Computed values

Q: What does PET-OMat-S (machine-learned potential) give for SiGe9 in Imm2?
A: The atomic volume is 23.5 Å3/atom.